First-principles data

With HISS, we obtain for ordered In$_{0.25}$Al$_{0.75}$Sb$_{0.5}$As$_{0.5}$ (No. 38) (remark: without LO-TO splitting) a top zone-centre optical mode of 358 cm^-1.
Calculations on MgPb2Sn2Te5 (Imm2) with r2SCAN (remark: without LO-TO splitting) yield a top zone-centre optical mode of 180 cm^-1.
Calculations on Hg5S2Se3 (Imm2) with PBEsol yield an E$_{form}$ of -0.20 eV/atom.
With r2SCAN, we obtain for WTa (Fd-3m) a calculated energy gap of 0.00 eV.
Calculations on In2Al (P4/mmm) with rev-vdW-DF2 (remark: doubtful) yield a Fermi velocity averaged over the Fermi surface of 9.952 10⁵ m/s.
Calculations on MgPb2Ge2S5 (R3m) with GW (G0W0 from PBEsol) yield a calculated min. direct gap of 0.637 eV.
Calculations on ordered Sc$_{0.6}$Ga$_{0.4}$N (No. 166) with r2SCAN+rVV10 yield a mean atomic volume of 10.5 Å3/atom.
With SevenNet-0 (machine-learned potential), we obtain for Hg$_2$Zn$_4$S$_3$Se$_3$ (No. 156) a softest optical mode frequency at q = 0 (negative if unstable) of 21.51 cm^-1.
Calculations on Mo$_2$Mn$_3$Si (No. 166) with r2SCAN (remark: without LO-TO splitting) yield a top zone-centre optical mode of 525 cm^-1.
With r2SCAN, we obtain for ordered Mo$_{0.75}$W$_{0.25}$C (No. 8) a polycrystalline longitudinal sound velocity of 5.579 km s⁻¹, a polycrystalline transverse sound velocity of 2.940 km s⁻¹ and a θ$_D$ from elastic constants of 436.6 K.
Calculations on HfN$_2$O$_6$F$_2$ (No. 164) with rVV10 yield a m$_e$* of 0.89 mₑ.
With r2SCAN, we obtain for ZrNbAs (No. 139) (-1.6% biaxial strain parallel to (001)) a unit-cell edge length a of 3.843 Å, a c of 14.69 Å, a D$_{calc}$ of 7.929 g/cc, a mean nearest-neighbour distance of 2.752 Å, a minimum first-shell coordination distance d$_{min}$ of Nb of 2.718 Å and a maximum first-shell bond length around niobium of 2.774 Å.
With PBEsol+DMFT, we obtain for ScRh$_3$B$_2$ (No. 191) (applied [0001]–[1$\bar{1}$00] shear of +4.5%) a calculated energy gap of 0.00 eV.
Calculations on BaMgH$_2$O$_2$At$_2$ (No. 8) with rMGGAC yield a m$_e$* of 0.31 mₑ.
With HSE06, we obtain for ordered MgGa$_{1.5}$Al$_{0.5}$O$_4$ (No. 160) (-2.25% biaxial strain parallel to (0001)) a calculated min. direct gap of 5.180 eV.
Calculations on ordered Cd$_{0.5}$Hg$_{0.5}$Se (No. 160) with PBEsol+D3(BJ) yield a calculated energy gap of 0.00 eV.